Calculated properties

According to DFT-r2SCAN, Ni₆Pt in C2/m, No. 12 has a states at Fermi level with spin-orbit coupling of 1.24 per eV per atom and a cohesive energy with spin-orbit coupling of 4.67 eV/atom.